Simulation summary

1. the gas-phase ligand exchange WOCl4 + SiH3N(CH3)2 → WO(N(CH3)2)Cl3 + SiH3Cl: transition-state theory with Eckart tunneling on PW6B95-D3(BJ)//ωB97X-D3(BJ) (remark: not checked against measurements) log₁₀ of the second-order rate constant (cm³ molecule⁻¹ s⁻¹) in the infinite-pressure limit at 100 °C -18.2, log₁₀ of the second-order rate constant (cm³ molecule⁻¹ s⁻¹) in the infinite-pressure limit at 200 °C -17.9, log₁₀ of the second-order rate constant (cm³ molecule⁻¹ s⁻¹) in the infinite-pressure limit at 300 °C -17.6, log₁₀ of the second-order rate constant (cm³ molecule⁻¹ s⁻¹) in the infinite-pressure limit at 400 °C -17.3
2. gas-phase ligand exchange Pt(MeCp)(CH3)3 + SiH3N(CH3)2 → Pt(N(CH3)2)(MeCp)(CH3)2 + SiH3CH3: transition-state theory with Eckart tunneling on r²SCAN-D4//ωB97X-D3(BJ) (remark: not checked against measurements) log₁₀ of the second-order rate constant (cm³ molecule⁻¹ s⁻¹) in the infinite-pressure limit at 100 °C -41.7, log₁₀ of the second-order rate constant (cm³ molecule⁻¹ s⁻¹) in the infinite-pressure limit at 200 °C -36.6, log₁₀ of the second-order rate constant (cm³ molecule⁻¹ s⁻¹) in the infinite-pressure limit at 300 °C -33.2, log₁₀ of the second-order rate constant (cm³ molecule⁻¹ s⁻¹) in the infinite-pressure limit at 400 °C -30.8
3. gas-phase reaction MoOF4 + Si(OOH)(OSiH3)3 → Mo(OOSi(OSiH3)3)(OH)F4, second reactant: a molecular model of a hydroperoxide; surface modeled: silica: transition-state theory with Eckart tunneling on r²SCAN-D4//ωB97X-D3(BJ) (remark: not checked against measurements; another of the model's groups binds in the highest saddle, which may lie too low) log₁₀ of the second-order rate constant (cm³ molecule⁻¹ s⁻¹) in the infinite-pressure limit at 100 °C -23.6, log₁₀ of the second-order rate constant (cm³ molecule⁻¹ s⁻¹) in the infinite-pressure limit at 200 °C -22.3, log₁₀ of the second-order rate constant (cm³ molecule⁻¹ s⁻¹) in the infinite-pressure limit at 300 °C -21.3, log₁₀ of the second-order rate constant (cm³ molecule⁻¹ s⁻¹) in the infinite-pressure limit at 400 °C -20.6
4. the gas-phase ligand exchange SiH2I2 + Al(C2H5)3 → SiHI2CH2CH3 + AlH(C2H5)2: transition-state theory with Eckart tunneling on PW6B95-D3(BJ)//ωB97X-D3(BJ) (remark: not checked against measurements) log₁₀ of the second-order rate constant (cm³ molecule⁻¹ s⁻¹) in the infinite-pressure limit at 100 °C -22.6, log₁₀ of the second-order rate constant (cm³ molecule⁻¹ s⁻¹) in the infinite-pressure limit at 200 °C -21.3, log₁₀ of the second-order rate constant (cm³ molecule⁻¹ s⁻¹) in the infinite-pressure limit at 300 °C -20.4, log₁₀ of the second-order rate constant (cm³ molecule⁻¹ s⁻¹) in the infinite-pressure limit at 400 °C -19.8
5. vapor-phase conversion of SiH₃N(CH₃)₂ and AlCl₃ into SiH₂ClN(CH₃)₂ and AlHCl₂ by exchange of ligands: transition-state theory with Eckart tunneling on PW6B95-D3(BJ)//ωB97X-D3(BJ) (remark: not checked against measurements; the pair may be trapped as a complex) log₁₀ of the second-order rate constant (cm³ molecule⁻¹ s⁻¹) in the infinite-pressure limit at 100 °C -17.1, log₁₀ of the second-order rate constant (cm³ molecule⁻¹ s⁻¹) in the infinite-pressure limit at 200 °C -16.8, log₁₀ of the second-order rate constant (cm³ molecule⁻¹ s⁻¹) in the infinite-pressure limit at 300 °C -16.5, log₁₀ of the second-order rate constant (cm³ molecule⁻¹ s⁻¹) in the infinite-pressure limit at 400 °C -16.3
6. vapor-phase conversion of Rh(CH₂CHCH₂)₃ and SiH(CH₃)₃ into RhH(CH₂CHCH₂)₂ and Si(CH₂CHCH₂)(CH₃)₃ by exchange of ligands: transition-state theory with Eckart tunneling on PW6B95-D3(BJ)//ωB97X-D3(BJ) (remark: not checked against measurements) log₁₀ of the second-order rate constant (cm³ molecule⁻¹ s⁻¹) in the infinite-pressure limit at 100 °C -33.4, log₁₀ of the second-order rate constant (cm³ molecule⁻¹ s⁻¹) in the infinite-pressure limit at 200 °C -29.7, log₁₀ of the second-order rate constant (cm³ molecule⁻¹ s⁻¹) in the infinite-pressure limit at 300 °C -27.2, log₁₀ of the second-order rate constant (cm³ molecule⁻¹ s⁻¹) in the infinite-pressure limit at 400 °C -25.5
7. the gas-phase reaction C6H5NH2 + cyclo[NHSiH2NHSiH2] → C6H5NHSiH2NHSiH2NH2, second reactant: a molecular model of a silazane ring of two Si; surface modeled: silicon nitride: transition-state theory with Eckart tunneling on ωB97M-V//ωB97X-D3(BJ) (remark: not checked against measurements; a structure keeps a stray imaginary mode) log₁₀ of the second-order rate constant (cm³ molecule⁻¹ s⁻¹) in the infinite-pressure limit at 100 °C -24.6, log₁₀ of the second-order rate constant (cm³ molecule⁻¹ s⁻¹) in the infinite-pressure limit at 200 °C -22.7, log₁₀ of the second-order rate constant (cm³ molecule⁻¹ s⁻¹) in the infinite-pressure limit at 300 °C -21.5, log₁₀ of the second-order rate constant (cm³ molecule⁻¹ s⁻¹) in the infinite-pressure limit at 400 °C -20.6
8. the gas-phase reaction HfCp2Cl2 + Si(NH2)3 → HfCp2Cl + SiCl(NH2)3, second reactant: a molecular model of a K centre, which is a threefold Si with an unpaired electron; surface modeled: silicon nitride: transition-state theory with Eckart tunneling on r²SCAN-D4//ωB97X-D3(BJ) (remark: not checked against measurements; a far lower saddle may exist; another path may be far faster; strong spin-orbit coupling is left out) log₁₀ of the second-order rate constant (cm³ molecule⁻¹ s⁻¹) in the infinite-pressure limit at 100 °C -16.0, log₁₀ of the second-order rate constant (cm³ molecule⁻¹ s⁻¹) in the infinite-pressure limit at 200 °C -16.0, log₁₀ of the second-order rate constant (cm³ molecule⁻¹ s⁻¹) in the infinite-pressure limit at 300 °C -15.9, log₁₀ of the second-order rate constant (cm³ molecule⁻¹ s⁻¹) in the infinite-pressure limit at 400 °C -15.9
9. ligand exchange between TiF₄ and SiH₃N(CH₃)₂ to give Ti(N(CH₃)₂)F₃ and SiH₃F in the gas phase: transition-state theory with Eckart tunneling on r²SCAN-D4//ωB97X-D3(BJ) (remark: not checked against measurements; overstated, as the saddle lies below the reactants) log₁₀ of the second-order rate constant (cm³ molecule⁻¹ s⁻¹) in the infinite-pressure limit at 100 °C -15.4, log₁₀ of the second-order rate constant (cm³ molecule⁻¹ s⁻¹) in the infinite-pressure limit at 200 °C -15.3, log₁₀ of the second-order rate constant (cm³ molecule⁻¹ s⁻¹) in the infinite-pressure limit at 300 °C -15.3, log₁₀ of the second-order rate constant (cm³ molecule⁻¹ s⁻¹) in the infinite-pressure limit at 400 °C -15.2
10. gas-phase protolysis Pt(MeCp)(CH3)3 + HCOOH → Pt(HCOO)(MeCp)(CH3)2 + CH4: transition-state theory with Eckart tunneling on PBE0-D3(BJ)//ωB97X-D3(BJ) (remark: the same calculation in ωB97M-V missed its lab check on rates) log₁₀ of the second-order rate constant (cm³ molecule⁻¹ s⁻¹) in the infinite-pressure limit at 100 °C -35.3, log₁₀ of the second-order rate constant (cm³ molecule⁻¹ s⁻¹) in the infinite-pressure limit at 200 °C -31.1, log₁₀ of the second-order rate constant (cm³ molecule⁻¹ s⁻¹) in the infinite-pressure limit at 300 °C -28.3, log₁₀ of the second-order rate constant (cm³ molecule⁻¹ s⁻¹) in the infinite-pressure limit at 400 °C -26.3
11. gas-phase abstraction Si(CH3)3(N(CH3)2) + OH → Si(CH2)(CH3)2(N(CH3)2) + H2O: transition-state theory with Eckart tunneling on PBE0-D3(BJ)//ωB97X-D3(BJ) log₁₀ of the second-order rate constant (cm³ molecule⁻¹ s⁻¹) in the infinite-pressure limit at 100 °C -11.1, log₁₀ of the second-order rate constant (cm³ molecule⁻¹ s⁻¹) in the infinite-pressure limit at 200 °C -11.6, log₁₀ of the second-order rate constant (cm³ molecule⁻¹ s⁻¹) in the infinite-pressure limit at 300 °C -11.9, log₁₀ of the second-order rate constant (cm³ molecule⁻¹ s⁻¹) in the infinite-pressure limit at 400 °C -12.1
12. vapor-phase conversion of MoOF₄ and AlH(CH₃)₂ into MoH(O)F₃ and Al(CH₃)₂F by exchange of ligands: transition-state theory with Eckart tunneling on r²SCAN-D4//ωB97X-D3(BJ) (ωB97X-V for some structures) (remark: not checked against measurements; in ωB97M-V at 300 °C it's limited by collisions, so only an upper bound; overstated, as the saddle lies below the reactants) log₁₀ of the second-order rate constant (cm³ molecule⁻¹ s⁻¹) in the infinite-pressure limit at 100 °C -9.5, log₁₀ of the second-order rate constant (cm³ molecule⁻¹ s⁻¹) in the infinite-pressure limit at 200 °C -9.4, log₁₀ of the second-order rate constant (cm³ molecule⁻¹ s⁻¹) in the infinite-pressure limit at 300 °C -9.4, log₁₀ of the second-order rate constant (cm³ molecule⁻¹ s⁻¹) in the infinite-pressure limit at 400 °C -9.4
13. gas-phase reaction SiCl3(CH2CH2CH3) + HOSiH2OSiH2OH → SiCl2(CH2CH2CH3)(OSiH2OSiH2OH) + HCl, path: proton relay through the neighboring OH; second reactant: a molecular model of a pair of neighbouring silanols; surface modeled: silica: transition-state theory with Eckart tunneling on r²SCAN-D4//ωB97X-D3(BJ) (remark: not checked against measurements; the direct proton transfer may be lower; part of the path wasn't followed, so the barrier may be higher) log₁₀ of the second-order rate constant (cm³ molecule⁻¹ s⁻¹) in the infinite-pressure limit at 100 °C -25.2, log₁₀ of the second-order rate constant (cm³ molecule⁻¹ s⁻¹) in the infinite-pressure limit at 200 °C -23.5, log₁₀ of the second-order rate constant (cm³ molecule⁻¹ s⁻¹) in the infinite-pressure limit at 300 °C -22.5, log₁₀ of the second-order rate constant (cm³ molecule⁻¹ s⁻¹) in the infinite-pressure limit at 400 °C -21.7
14. silyl-transfer reaction Ni(CH₂CHCH₂)₂ + Si₂H₆ → Ni(CH₂CHCH₂)(SiH₃) + SiH₃CH₂CHCH₂ in the gas phase: transition-state theory with Eckart tunneling on ωB97M-V//ωB97X-D3(BJ) (remark: not checked against measurements; overstated, as the saddle lies below the reactants) log₁₀ of the second-order rate constant (cm³ molecule⁻¹ s⁻¹) in the infinite-pressure limit at 100 °C -19.4, log₁₀ of the second-order rate constant (cm³ molecule⁻¹ s⁻¹) in the infinite-pressure limit at 200 °C -16.9, log₁₀ of the second-order rate constant (cm³ molecule⁻¹ s⁻¹) in the infinite-pressure limit at 300 °C -16.2, log₁₀ of the second-order rate constant (cm³ molecule⁻¹ s⁻¹) in the infinite-pressure limit at 400 °C -15.9
15. gas-phase reaction SiCl3(CH2CH2CH3) + Si(OH)3(Si(OH)3) → Si(OH)3(SiCl2(CH2CH2CH3)) + SiCl(OH)3, second reactant: a molecular model of an oxygen vacancy, which is an Si-Si bond; surface modeled: silica: transition-state theory with Eckart tunneling on PBE0-D3(BJ)//ωB97X-D3(BJ) (remark: not checked against measurements; another of the model's groups binds in the highest saddle, which may lie too low) log₁₀ of the second-order rate constant (cm³ molecule⁻¹ s⁻¹) in the infinite-pressure limit at 100 °C -45.6, log₁₀ of the second-order rate constant (cm³ molecule⁻¹ s⁻¹) in the infinite-pressure limit at 200 °C -39.7, log₁₀ of the second-order rate constant (cm³ molecule⁻¹ s⁻¹) in the infinite-pressure limit at 300 °C -35.8, log₁₀ of the second-order rate constant (cm³ molecule⁻¹ s⁻¹) in the infinite-pressure limit at 400 °C -33.1
16. the gas-phase abstraction Ru(PhEt)(chd) + H → Ru(cyclo[C(CH2CH2)CHCHCHCHCH])(chd) + H2, PhEt: ethylbenzene, chd: 1,3-cyclohexadiene: transition-state theory with Eckart tunneling on r²SCAN-D4//ωB97X-D3(BJ) (remark: not checked against measurements) log₁₀ of the second-order rate constant (cm³ molecule⁻¹ s⁻¹) in the infinite-pressure limit at 100 °C -12.2, log₁₀ of the second-order rate constant (cm³ molecule⁻¹ s⁻¹) in the infinite-pressure limit at 200 °C -11.9, log₁₀ of the second-order rate constant (cm³ molecule⁻¹ s⁻¹) in the infinite-pressure limit at 300 °C -11.7, log₁₀ of the second-order rate constant (cm³ molecule⁻¹ s⁻¹) in the infinite-pressure limit at 400 °C -11.5